[PBEsol+D3(BJ)] Mg3Cd3Zn2S8 (space group P-4), neutral Zn interstitial, 32-atom cell, from the pure elements (remark: doubtful: it includes the strain energy of another functional's geometry): formation energy = 2.3 eV